Computed values

- Ag8SeF6 (R-3): r2SCAN shifted to the HSE06 gap ordinary index n_o at 589 nm (E ⊥ c) 2.36, refractive index n_c at 589 nm 2.77
- tetragonal AgY₅S₈ (No. 82): r2SCAN shifted to the HSE06 gap ordinary index n_o at 589 nm (E ⊥ c) 2.86, refractive index n_c at 589 nm 2.84
- monoclinic Bi₂SeO₁₀Te₂ (No. 15): r2SCAN shifted to the HSE06 gap + SOC principal refractive index at 589 nm (8° from a) 2.08, real part of the refractive index for E ∥ b at 589 nm 2.11, refractive index at 589 nm nearly normal to the ab plane 2.21
- monoclinic CoZnCs₆O₅ (No. 8): r2SCAN+U+rVV10 shifted to the HSE06 gap n(589 nm) at 30° from c 1.92, real part of the refractive index for E ∥ b at 589 nm 1.96, principal refractive index at 589 nm (36° from a) 1.99
- monoclinic In(NO₃)₃·5H₂O (No. 15): r2SCAN+rVV10 shifted to the HSE06 gap principal refractive index at 589 nm (29° from a) 1.55, n(589 nm) at 29° from c 1.63, real part of the refractive index for E ∥ b at 589 nm 1.64
- orthorhombic Cs₃F₅ (No. 43): r2SCAN shifted to the HSE06 gap refractive index along the a axis at 589 nm 1.96, real part of the refractive index for E ∥ b at 589 nm 2.03, refractive index n_c at 589 nm 1.55
- orthorhombic VScF₇ (No. 63): r2SCAN+U shifted to the HSE06 gap refractive index along the a axis at 589 nm 1.57, real part of the refractive index for E ∥ b at 589 nm 1.68, refractive index n_c at 589 nm 1.59
- Bi(N3)3 (P-1): r2SCAN+rVV10 shifted to the HSE06 gap principal refractive index at 589 nm (30° from a) 2.16, n(589 nm) at 50° from c 2.49, refractive index at 589 nm in a direction 27° from the b axis 2.61
- tetragonal FeNiZnF₆ (No. 102): r2SCAN+U shifted to the HSE06 gap ordinary index n_o at 589 nm (E ⊥ c) 1.55, refractive index n_c at 589 nm 1.58
- triclinic C₇H₄CuN₄O₃ (No. 2): r2SCAN+rVV10 shifted to the HSE06 gap principal refractive index at 589 nm (16° from a) 1.57, n(589 nm) at 29° from c 1.92, refractive index at 589 nm in a direction 29° from the b axis 2.12
- monoclinic Ac₂LaNa₃S₆ (No. 12): r2SCAN+rVV10 shifted to the HSE06 gap n(589 nm) at 37° from c 2.20, real part of the refractive index for E ∥ b at 589 nm 2.32, principal refractive index at 589 nm (47° from a) 2.32
- beta-chromium(III) arsenate: r2SCAN+U shifted to the HSE06 gap refractive index along the a axis at 589 nm 1.98, real part of the refractive index for E ∥ b at 589 nm 2.01, refractive index n_c at 589 nm 1.96